Calculations on the decomposition of surface-bound CH3OH to surface-bound CH2OH and H on Ru(0001) with 5.9 coadsorbed C2H5 per nm² (1.02 nm² cell) with rev-vdW-DF2 (remark: this method missed its lab check on clean surfaces' barriers; the barrier may be too high, as the path starts above the reactants' lowest state) yield an activation barrier relative to the adsorbed reactant of 1.17 eV, an E_a,rev (from separately adsorbed products) of 0.96 eV and an apparent activation barrier, referenced to the gas-phase reactant of 0.85 eV.